Simulation summary

Q: What does r2SCAN give for the (011̄2) surface of Be (space group #194) (15.8 Å slab, cut between atomic planes 0.44 Å apart, reconstructed in a cell of 2.26 × 10.60 Å, for the outermost Be atom)?
A: The minimum Be-Be distance is 2.123 Å.